Calculated properties

When Si–O scission in Si(OH)F$_2$-OH by HF(aq) (extra explicit waters: 3, etchant: 1 M, mechanism: associative) is calculated with ωB97M-V/SMD//B3LYP-D4 (remark: this method missed its lab check), the thermal enthalpy part of the Gibbs energy barrier at 25 °C is -0.9 kJ/mol.